compound  symmetry  theory  result
Hf$_2$Mn$_5$AlB$_2$  P4/mbm, tetragonal  r²SCAN  formation energy -0.37 eV/atom
LaAu$_2$ZnGa$_2$  P$\bar{3}$m1, trigonal  r²SCAN  width of hyperbolic range 0.00 eV; mean interband ε2 from 800 to 2500 nm 36
SrLa$_2$O$_4$  Pnma, orthorhombic  HSE06  calculated band gap 4.71 eV
BaRhIrGa$_2$  I$\bar{4}$m2, tetragonal  r²SCAN  nearest neighbours (Ir–Ga) 2.47 Å; nearest neighbours (Rh–Ga) 2.47 Å; nearest neighbours (Ba–Rh) 3.45 Å
TaW$_2$  Fmmm, orthorhombic  r²SCAN  field gradient Vzz (Ta) 8.70 ×10²¹ V/m²; field gradient's asymmetry (Ta) 0.14; quadrupole coupling size (Ta) 667 MHz; highest NQR line (Ta) 143 MHz; field gradient Vzz (W) 2.45 ×10²¹ V/m²; field gradient's asymmetry (W) 0.99
VWSi$_4$  C2/m, monoclinic  r²SCAN  electrons per atom (filled shells, V 3d) 4.2; band centre from the Fermi level (filled shells, V 3d) -1.83 eV; electrons per atom (filled shells, W 5d) 5.4; band centre from the Fermi level (filled shells, W 5d) -3.02 eV; electrons per atom (filled shells, Si 3p) 2.7; band centre from the Fermi level (filled shells, Si 3p) -4.55 eV
KNaOsBr$_6$  P$\bar{3}$1c, trigonal  r2SCAN+rVV10 shifted to the HSE06 gap  refractive index at long wavelengths 2.01; electronic permittivity 4.02; refractive index at 589 nm 1.92; birefringence at long wavelengths 0.051; birefringence at 589 nm 0.274; onset of direct absorption at 1 per μm 1.54 eV
Na$_2$Sc$_2$HfSe$_6$  C2/m, monoclinic  r2SCAN+rVV10  electron density of states mass 1.8 m_e; effective density of conduction states at 300 K 6e+19 per cm³; distance to the next conduction band 0.22 eV; hole mass 0.53 m_e; hole density of states mass 1.3 m_e; effective density of valence states at 300 K 3.7e+19 per cm³
C$_7$H$_9$Cl$_2$GaN  C2/m, monoclinic  HSE06  calculated band gap 4.19 eV
MnNpCl$_5$  C2/c, monoclinic  r2SCAN+U+rVV10 shifted to the HSE06 gap  onset of direct absorption at 1 per μm 3.73 eV; calculated onset above band gap 0.15 eV; onset of direct absorption at 10 per μm 4.63 eV; direct absorption at 589 nm 0.00 per μm; efficiency of an ideal solar cell 0.5 μm thick by direct absorption 0.4 %
CsNbF$_6$  R$\bar{3}$, rhombohedral  r²SCAN  distance to the next valence band 0.00 eV
CsBa2Co2F11  I-4m2  r2SCAN+U  hole mass (in the ab plane) 13 m_e
Pt$_5$Ge  P$\bar{1}$, triclinic  r²SCAN  electrons per atom (filled shells, Pt 5d) 9.0; band centre from the Fermi level (filled shells, Pt 5d) -3.34 eV; electrons per atom (filled shells, Ge 4s) 1.4; band centre from the Fermi level (filled shells, Ge 4s) -9.74 eV; electrons per atom (filled shells, Ge 4p) 2.7; band centre from the Fermi level (filled shells, Ge 4p) -5.29 eV
In$_3$Te$_4$  C2/m, monoclinic  r2SCAN+rVV10  volume 31.5 Å³/atom
TlSrUCl$_6$  P$\bar{3}$1c, trigonal  r2SCAN+U  distance to the next valence band of its spin 0.00 eV; distance to the valence top of the other spin 2.49 eV
C16H12N8S2  P-1  HSE06  calculated least direct gap 2.82 eV; calculated band gap with spin-orbit coupling 2.78 eV